{"compound": "calcium metaniobate", "space_group": "C2/m, no. 12", "system": "on the lattice of SrNb2O6", "method": "r2SCAN meta-GGA", "mean distance to the nearest neighbour [Å]": 1.935, "mean distance from the Ca site to its 6 nearest neighbours [Å]": 2.459}